the (001) CaPdIn₂ surface [Cmcm] (15.5 Å thick film) was studied in vdW-DF3-opt1, where its vacuum work function equals 4.21 eV.
Within mBEEF, VHfTaC₃ [I4mm] (remark: doubtful: it includes the strain energy of another functional's geometry) is found to have an enthalpy of formation of -0.62 eV per atom.